According to HSE12s, the (111) facet of thallous chloroplatinate (Tl2PtCl6) (space group Fm-3m, no. 225) (22.4 Å slab) has a computed smallest direct gap of 3.172 eV.

According to HSE12s, ZrTaNb4N6 (space group P3m1, no. 156) has a density of states within about 0.4 eV of the Fermi energy of 0.185 states/eV per atom.

According to LDA, the (110) facet of Ir4RhAl5 (space group P4/mmm, no. 123) (4.2 Å slab) has an E_vac − E_F of 5.16 eV.

At the PBEsol level, BaCdOPo (space group P63mc, no. 186) (remark: doubtful) shows a total (electronic + ionic) dielectric constant of 15.3.

According to PBEsol, a copper-on-palladium substitution (Cu(Pd)) (site 2 of 4) in PtPd9Au2 (space group P4/mmm, no. 123) (on 1 of 18 sublattice sites) has a substitution energy of -0.16 eV.

At the HSE06 level, the (100) surface of GdOs2Si2 (space group I4/mmm) (4.1 Å film) shows a magnetic moment of 1.63 μB/atom.

According to r2SCAN, a zinc-on-nickel substitution (Zn(Ni)) in L10 NiPt (space group P4/mmm, no. 123) (on 1 of 16 sublattice sites) has a density of states within about 0.4 eV of the Fermi energy of 0.991 states/eV per atom, a near-E_F spin polarization of -59.20 %, a net magnetic moment of the simulation cell (spin only) of 19.43 Bohr magnetons and a max. atomic spin moment m_s of 1.022 Bohr magnetons.

At the optB88-vdW level, a 2D sheet of alpha-ruthenium triiodide (space group R-3, no. 148) (1L) shows a cleavage energy E_cl of 0.33 J/m².

According to r2SCAN+rVV10, the (100) facet of TiPdNiAu (space group I-4m2, no. 119) (9.6 Å slab) has an E_vac − E_F of 4.57 eV.

At the TASK level, neutral lithium in an interstitial position (Li(i)) in K2SrSnCl6 (space group R3, no. 146) (30-atom supercell) shows a net magnetic moment of the simulation cell (spin only) of 1 Bohr magnetons and a max. atomic spin moment m_s of 0.417 Bohr magnetons.

According to PBEsol, Au4Ag3In2 (space group C2/m, no. 12) has a bulk elastic modulus of 127 GPa.

According to r2SCAN, Co6Pd (space group R-3m, no. 166) has a density of states within about 0.4 eV of the Fermi energy of 0.808 states/eV per atom, a near-E_F spin polarization of -67.22 % and a max. atomic spin moment m_s of 1.928 Bohr magnetons.

At the PBEsol level, HfSnO4 (space group Cmmm, no. 65) shows a bulk elastic modulus of 206 GPa.

At the rVV10 level, an oxygen-on-fluorine substitution (O(F)) (site 6 of 6) in ZnAs2F12 (space group P-1, no. 2) (on 1 of 36 sublattice sites) shows a net magnetic moment of the simulation cell (spin only) of 1 Bohr magnetons and a max. atomic spin moment m_s of 0.778 Bohr magnetons.

According to HSE06, Sn substituting for Ga in In3Ga2AlSb6 (space group P-4m2) (1 in 4) (remark: doubtful: it includes the strain energy of another functional's geometry) has a substitution energy of 1.06 eV.

According to PBEsol, the (11-20) facet of KCuSe (space group P63/mmc, no. 194) (4.1 Å slab) has an E_vac − E_CBM of 1.87 eV.

According to BEEF-vdW, the (11-20) facet of Ca3La2 (space group R-3m, no. 166) (3.7 Å slab) has a density of states within about 0.2 eV of the Fermi energy of 1.991 states/eV per atom.

According to PBEsol, a slab model of the (100) surface of YMnSiN (thickness ≈ 7 Å, indices referred to the ordered cell, Ni substituted for the outermost Mn) has a density of states within about 0.2 eV of the Fermi energy of 0.381 states/eV per atom, a near-E_F spin polarization of 15.78 % and a max. atomic spin moment m_s of 1.425 Bohr magnetons.

According to HISS+SOC, the (10-10) surface of TaAgS2 (space group P63/mmc) (8.5 Å film) has a computed E_g of 0.00 eV.

At the vdW-DF2 level, the (11-20) surface of Ti3NiS6 (space group R-3) (8.6 Å film) shows a density of states within about 0.2 eV of the Fermi energy of 0.424 states/eV per atom.

According to r2SCAN, TaGe2 (space group P6222) has a lattice parameter along the a axis of 4.971 angstrom and a cell parameter along the c axis of 6.742 angstrom. In experiments on it, a = 4.95, c = 6.74 Å (hexagonal).

At the LDA level, the (100) facet of Ag2SnS2Te (space group Cmc21, no. 36) (12.3 Å slab) shows an E_vac − E_VBM of 5.42 eV.

According to HSE12, Mg2CdSe3 (space group Cc, no. 9) has a direction-averaged hole mass m_h (harmonic mean) of 0.468 m_0.

According to LDA, a neutral missing yttrium atom (v(Y)) in Mg2YSnN (space group P4/mmm, no. 123) (30-atom supercell, referenced to the pure elements) (remark: doubtful: it includes the strain energy of another functional's geometry) has an E_f of 4.84 eV.